{"compound": "SrGeN2", "space_group": "P21/c", "system": "(001) surface, 7.9 Å film", "method": "optB88-vdW", "ionization potential [eV]": 3.46}
{"compound": "intermetallic CeRuSn", "space_group": "C2/m", "system": "(010) surface, 9.5 Å thick film", "method": "r²SCAN", "mean distance to the nearest neighbour [Å]": 2.377, "distance between the film's outermost nuclei [Å]": 7.500, "shortest distance between two atoms [Å]": 2.177}
{"compound": "intermetallic Nb6WIr", "space_group": "Amm2", "method": "PBEsol", "density of states within about 0.4 eV of the Fermi level [states/eV per atom]": 0.658, "shear modulus (Hill average) [GPa]": 86.05, "Young's modulus (Hill average) [GPa]": 229.1, "Poisson's ratio (Hill average)": 0.331}
{"compound": "Ba4As", "space_group": "Pm-3m", "method": "SCAN+rVV10", "remark": "doubtful: it includes the strain energy of another functional's geometry", "formation energy [eV/atom]": -0.53}
{"compound": "Fe3AlGe", "space_group": "R-3m", "system": "(10-11) surface, 4.2 Å film", "method": "HSE06", "remark": "doubtful: it includes the strain energy of another functional's geometry", "surface energy [J/m2]": 1.71}
{"compound": "Zn2CdTe3", "space_group": "Cmc21", "system": "(100) surface, 6.6 Å film", "method": "HISS", "electron affinity [eV]": 3.16}
{"compound": "barium lanthanum oxide BaLa2O4", "space_group": "Fd-3m", "system": "substitutional rubidium on the barium site (Rb_Ba), 1/4 substitution", "method": "optB86b-vdW", "remark": "doubtful: it includes the strain energy of another functional's geometry", "substitution energy [eV]": 4.40}
{"compound": "intermetallic Ni5AgAu2In16", "space_group": "I222", "method": "SevenNet-l3i5 (machine-learned potential)", "formation energy [eV/atom]": -0.13}
{"compound": "CrZrCN", "space_group": "R3m", "method": "PBEsol", "remark": "not the ground state", "lowest optical phonon at the zone centre (negative if imaginary) [cm⁻¹]": 182.1}
{"compound": "D019 Ti3In", "space_group": "P63/mmc", "system": "Zr substituting for In, 16.7% Zr", "method": "HSE06", "density of states within about 0.4 eV of the Fermi level [states/eV per atom]": 0.653}
{"compound": "intermetallic Rh5Pd", "space_group": "P4/mmm", "system": "(110) surface, 5.7 Å thick film", "method": "HSE06", "remark": "doubtful", "density of states within about 0.2 eV of the Fermi level [states/eV per atom]": 1.044}
{"compound": "Ga6Te2Se3S", "space_group": "Cm", "system": "sheet, 2 layers", "method": "HSE06+D3(BJ)", "calculated band gap [eV]": 2.22}
{"compound": "gold gallium selenide AuGaSe2", "space_group": "P42/m", "system": "neutral missing selenium atom (V_Se), 32-atom supercell", "method": "r²SCAN", "mean outward shift of the defect site's first shell of neighbours [Å]": -0.219, "largest shift of a host atom [Å]": 0.813}
{"compound": "calcium zirconium platinum germanide Ca2ZrPt3Ge4", "space_group": "P-4m2", "system": "neutral missing platinum atom (V_Pt) (8-fold site), vs. pure elements, 30 atoms/cell", "method": "HSE06", "remark": "doubtful: it includes the strain energy of another functional's geometry", "formation energy [eV]": 3.04}
{"compound": "IrF4", "space_group": "Fdd2", "system": "(100) surface, 14.0 Å film", "method": "r²SCAN", "electron affinity [eV]": 7.11}
{"compound": "Ba2LaNbO6", "space_group": "C2/m", "method": "RS-DDH", "calculated widest gap near the Fermi level [eV]": 5.123, "calculated gap between filled and empty levels [eV]": 5.123}
{"compound": "In2Ga2Al3As7", "space_group": "Cm", "system": "P substituting for As (site 3 of 4), 1 in 14", "method": "CAM-B3LYP", "calculated widest gap near the Fermi level [eV]": 4.183, "calculated gap between filled and empty levels [eV]": 4.183}
{"compound": "AgInTeS", "space_group": "I212121", "method": "PBEsol", "energy of mixing from AgInTe2 and AgInS2 in the I-42d structure [meV/atom]": 30.62}
{"compound": "aluminum selenide Al2Se5", "space_group": "C2/m", "method": "M06", "calculated widest gap near the Fermi level [eV]": 2.915, "calculated gap between filled and empty levels [eV]": 2.915}
{"compound": "RbGeF2Cl", "space_group": "P21/m", "system": "(010) surface, 18.0 Å thick film", "method": "vdW-DF-C09", "electron affinity [eV]": 2.20}
{"compound": "hafnium zirconium cobalt silicide Hf2ZrCo4Si4", "space_group": "Immm", "system": "neutral silicon antisite on the cobalt site (Si_Co), 33-atom supercell", "method": "r²SCAN", "mean outward shift of the defect site's first shell of neighbours [Å]": 0.028, "largest shift of a host atom [Å]": 0.185}
{"compound": "TlHF2", "space_group": "C2/m", "method": "SevenNet-0 (machine-learned potential)", "volume [Å³/atom]": 20.0}
{"compound": "intermetallic Sc4Pd2AuIn", "space_group": "R-3m", "system": "(11-20) surface, 7.1 Å thick film", "method": "PBEsol", "calculated band gap [eV]": 0.00}
{"compound": "intermetallic MnFePt3Ni3", "space_group": "Pmmm", "method": "r²SCAN", "magnetic moment [μB/atom]": 1.33}